Calculated properties

Q: What does HSE06 give for Mn on Si's site in diamond cubic Si (Fd-3m) (net spin 3 μB at charge 0 and 4 μB at charge -1) (remark: may be a broken-symmetry spin state; from an extrapolated curve; such barriers missed their lab check, and real ones can be far lower)?
A: The classical e⁻ capture barrier (CCD curve crossing, q_initial = 0) is 0.46 eV and the classical hole capture barrier at charge -1 from the configuration coordinate diagram is 0.65 eV.

Q: What does HISS give for interstitial rhodium (Rhᵢ) in β-Si₃N₄ (P6₃/m) (total magnetic moment 1 μB for q = -2 and 0 μB for q = -3) (remark: one charge is never the lowest (negative U); the same atoms are lower as another defect; such barriers missed their lab check, and real ones can be far lower)?
A: The classical e⁻ capture barrier (CCD curve crossing, q_initial = -2) is 0.00 eV and the Marcus barrier for electron capture in charge state -2 is 0.02 eV.

Task: estimate the DD-r²SCAN result for C on O's site in monoclinic HfO2 (P21/c) (on the O site with 3 Hf neighbours at a mean 2.08 Å, net spin 1 μB at charge +1 and 0 μB at charge 0, in a metastable form at charge 0) (remark: it has rearranged away from the named sites; one charge is never the lowest (negative U); the carrier changes its orbital on the way; the host also self-traps holes; from an extrapolated curve; such barriers missed their lab check, and real ones can be far lower).
Answer: classical hole capture barrier at charge 0 from the configuration coordinate diagram 1.73 eV

Task: estimate the HSE06 result for interstitial gold (Auᵢ) in α-quartz SiO₂ (P3₂21) (total magnetic moment 1 μB for q = +2 and 0 μB for q = +1) (remark: such barriers missed their lab check, and real ones can be far lower).
Answer: classical hole capture barrier at charge +1 from the configuration coordinate diagram 0.03 eV and Marcus barrier for hole capture in charge state +1 0.04 eV